{"formula": "trigonal Cd4Zn2S5Te", "sg": "#156", "case": "under 0.5 GPa", "xc": "DFT-PBE", "lowest q = 0 optical phonon frequency ν_opt (minus sign if imaginary) [cm-1]": 24.73}